Calculated properties

[r2SCAN] Mo₄BaN₆ in Pmm2: surface energy for the energetically favored orientation and termination = 0.93 J m-2
[r2SCAN] Nb₂Sr₃O₇ in I4/mmm: surface energy for the energetically favored orientation and termination = 0.67 J m-2, work function Φ for the most stable facet and termination = 2.14 eV